Calculated properties

MgPb$_2$SSe$_2$ (P$\bar{3}$m1) | MACE-MPA-0 (machine-learned potential) | lowest ω$_{opt}$(Γ) (< 0 if imaginary) 42.44 cm^-1
PdAuCu (I4mm) | SOGGA11 (remark: doubtful: it relaxed to a cell whose proportions differ from the given one's by over 8%) | heat of formation -0.13 eV/atom
RhAuAg$_4$ (Pmmm) | GGA-PBEsol (remark: without LO-TO splitting) | highest phonon wavenumber at q = 0 (without LO–TO splitting) 192 cm^-1
SnSiC (P$\bar{3}$m1), -1.5% strain applied along the [1$\bar{1}$00] axis | SOGGA | volume per atom 17.3 Å3/atom
Mg$_2$Cd$_3$S$_4$Se (R3m) | GGA-PBEsol | Θ$_D$ (elastic) 237.6 K
ZrNiSi (P63mc) | HSE | stiffness matrix element C33 257.8 GPa | stiffness matrix element C44 120.8 GPa | polycrystalline Poisson's ratio ν (Hill average) 0.244 | polycrystalline longitudinal elastic wave velocity v$_l$ 6.825 km s⁻¹ | isotropic aggregate V$_S$ 3.973 km s⁻¹ | Θ$_D$ (elastic) 530.9 K
V$_2$PdCu (P4/mmm) | GGA-PBEsol | Θ$_D$ (elastic) 451.4 K
MgHg$_3$STe$_3$ (Amm2) | GGA-PBEsol (remark: without LO-TO splitting) | highest phonon wavenumber at q = 0 (without LO–TO splitting) 269 cm^-1
IrRhPt$_{10}$ (C2/m) | r²SCAN | heat of formation 0.02 eV/atom
Hf$_2$TiSe$_6$ (R$\bar{3}$), +3% equibiaxial strain in (0001) | r2SCAN+D3(BJ) | lowest ω$_{opt}$(Γ) (< 0 if imaginary) 54.78 cm^-1
RhSn$_2$ (I4/mcm), +3% (110) biaxial strain, out-of-plane dimension fixed | HSE | calculated band gap 0.00 eV [observed: unstrained RhSn2 (C16, I4/mcm): band gap 0 eV (a metal, no gap)]
RhZn$_2$Ga (P6$_3$/mmc) | PET-OMat-S (machine-learned potential) | stiffness matrix element C44 34.18 GPa | polycrystalline Poisson's ratio ν (Hill average) 0.351 | polycrystalline longitudinal elastic wave velocity v$_l$ 4.449 km s⁻¹ | isotropic aggregate V$_S$ 2.129 km s⁻¹ | Θ$_D$ (elastic) 284.8 K